DFT-HSE06 gives Ti$_{7}$ZrPb$_{8}$O$_{32}$ [Fmm2] a net magnetic moment μ of 0.00 μB per atom.
DFT-HSE06 predicts that La2Zr2O7 [Fd-3m] has a theoretical VBM–CBM gap of 5.59 eV.